With r²SCAN, we obtain for Ti2Co3Si4 (P-3m1) (remark: doubtful: it includes the strain energy of another functional's geometry) a formation energy from the elements of -0.4 eV/atom.

With PBE+U, we obtain for NaMnTlO3 (Fddd) a V/N of 13 Å³/atom.